LDA+U predicts that CrBiCl6 [C2, #5] (120° magnetic spiral) has a largest local spin magnetic moment μ_spin of 2.890 Bohr magnetons and an energy relative to the ferromagnetically initialized state of -0.014 meV per Cr atom.